tetragonal BiZrSc (I4/mmm) by DFT (r2SCAN) -> density of states within about 0.2 eV of the Fermi level 1.012 states/eV per atom
orthorhombic Ga4CoPtSc2 (Amm2) by DFT-LDA -> density of states within about 0.2 eV of the Fermi level 0.616 states/eV per atom
orthorhombic Al2Zn3Y (Cmmm) by BLYP -> density of states within about 0.2 eV of the Fermi level 0.442 states/eV per atom
tetragonal Cu2VZrGe4 (P4mm) by HSE12s -> density of states within about 0.2 eV of the Fermi level 0.147 states/eV per atom